First-principles data

Compound  Symmetry  System  Functional  Density of states N(E) averaged over approximately E<sub>F</sub> ± 0.4 eV [states/eV per atom]  Spin polarization near the Fermi level [%]  Largest atomic spin magnetic moment [Bohr magnetons]
Pd<sub>5</sub>Fe<sub>3</sub>  Cmmm, orthorhombic  FM spin arrangement  vdW-DF-cx  0.885  -64.17  3.181